DFT results

orthorhombic HfTiNi in Pnma was studied in HSE, where its bulk elastic modulus equals 146 GPa.